Calculations on RuCuAl4 [P4/mmm] (+1% biaxial strain in the (001) plane) with MACE-MPA-0 (machine-learned potential) yield an energy relative to the unstrained cell of 2.511 meV/atom and a mean in-plane stress, positive in tension of 2.380 GPa.
Calculations on HfZr₂Nb₂N₅ [#160] (uniaxially strained by -1% along [0001]) with MACE-MPA-0 (machine-learned potential) yield an energy relative to the unstrained cell of 0.829 meV/atom and a uniaxial stress, positive in tension of -2.252 GPa.
With DFT-r2SCAN, we obtain for ordered Hf₀.₅Ti₀.₅O₂ [#47] (uniaxially strained by -3.6% along [100]) (remark: doubtful) an energy relative to the unstrained cell of 19.97 meV/atom.
With PET-OMAD-S (machine-learned potential), we obtain for SnGe3 [P-3m1] (+4.5% biaxial strain in the (0001) plane, other dimensions held) an energy relative to the unstrained cell of 37.37 meV/atom and a mean in-plane stress, positive in tension of 4.687 GPa.
With EAM (force field), we obtain for B11 ZrAg [P4/nmm] (-1% biaxial strain in the (100) plane) an energy relative to the unstrained cell of 0.351 meV/atom and a mean in-plane stress, positive in tension of -0.257 GPa.
Calculations on TaWN₂ [#25] (+1% (010) biaxial strain, out-of-plane dimension fixed) with MACE-MPA-0 (machine-learned potential) yield an energy relative to the unstrained cell of 5.954 meV/atom and a mean in-plane stress, positive in tension of 8.864 GPa.
Calculations on rock-salt AgBr ((111) biaxial strain, ε = -1%) with PET-MAD-S 1.6+D3(BJ) (machine-learned potential) yield an energy relative to the unstrained cell of 0.185 meV/atom and a mean in-plane stress, positive in tension of -0.175 GPa.
With PET-MAD-S 1.6 (machine-learned potential), we obtain for ordered Hf₀.₅Zr₀.₅NbO₄ [#25] ((001) biaxial strain, ε = -1%) an energy relative to the unstrained cell of 3.903 meV/atom and a mean in-plane stress, positive in tension of -5.851 GPa.
Calculations on ordered Ge₀.₇₅Si₀.₂₅ [#12] ((001) biaxial strain, ε = -2%) with DFT-PBE yield an energy relative to the unstrained cell of 8.487 meV/atom and a mean in-plane stress, positive in tension of -3.014 GPa.
Calculations on Ca₅Ga₂As₆ [#55] ((100) biaxial strain, ε = -1.2%) with DFT-PBEsol yield an energy relative to the unstrained cell of 2.929 meV/atom and a mean in-plane stress, positive in tension of -1.614 GPa.
With GFN1-xTB (tight binding), we obtain for Ti3V2CN4 [R-3m] (-1.2% uniaxial strain along [11-20]) an energy relative to the unstrained cell of 0.986 meV/atom and a uniaxial stress, positive in tension of -3.681 GPa.
With DFT-r2SCAN, we obtain for Na2NiO2 [Immm] (+2% uniaxial strain along [100]) an energy relative to the unstrained cell of 3.661 meV/atom and a uniaxial stress, positive in tension of 4.799 GPa.
With PBE+D4, we obtain for ordered Cd₀.₅Hg₀.₅S₀.₅Te₀.₅ [#25] (+2% (001) biaxial strain, out-of-plane dimension fixed) an energy relative to the unstrained cell of 7.299 meV/atom and a mean in-plane stress, positive in tension of 1.832 GPa.
With rSCAN, we obtain for rock-salt SnSe [#225] ((110) biaxial strain, ε = +1.2%) an energy relative to the unstrained cell of 2.397 meV/atom and a mean in-plane stress, positive in tension of 1.192 GPa.
With DFT-r2SCAN, we obtain for rutile-type RuO₂ ((001) biaxial strain, ε = +2.4%) (remark: doubtful) an energy relative to the unstrained cell of 14.92 meV/atom.
With MACE-MPA-0 (machine-learned potential), we obtain for Mo₅Cr₂ [#69] ((001) biaxial strain, ε = +1%) an energy relative to the unstrained cell of 4.055 meV/atom and a mean in-plane stress, positive in tension of 4.331 GPa.